DFT results

compound, symmetry, theory, remark, energy of mixing from TiAu2Ga and TiAg2Ga in the P4/mmm structure [meV/atom]
tetragonal AgAu3Ga2Ti2, P4mm, TM, doubtful: it includes the strain energy of another functional's geometry, -7.161